Computed values

We ran r2SCAN meta-GGA on YCu2 (space group P6/mmm) and found that its crystal density is 6.57 g/cm³, its energy relative to competing phases is 7 meV/atom, its cohesive energy E<sub>c</sub> is 4.21 eV per atom and its total DOS at the Fermi energy is 0.51 per eV per atom.
When VCoAs (space group F-43m) is calculated with r2SCAN meta-GGA, the crystal density is 7.35 g/cm³, the energy relative to competing phases is 69 meV/atom, the cohesive energy E<sub>c</sub> is 4.46 eV per atom and the total DOS at the Fermi energy is 0.80 per eV per atom.
When AuSnF<sub>8</sub> (space group Cc) is calculated with r2SCAN meta-GGA, the crystal density is 5.55 g/cm³, the energy relative to competing phases is 37 meV/atom and the cohesive energy E<sub>c</sub> is 3.16 eV per atom.
We ran r2SCAN meta-GGA on Li<sub>3</sub>Zr<sub>4</sub>As<sub>5</sub> (space group P-3m1) and found that its crystal density is 5.87 g/cm³, its energy relative to competing phases is 69 meV/atom, its cohesive energy E<sub>c</sub> is 4.58 eV per atom and its total DOS at the Fermi energy is 0.28 per eV per atom.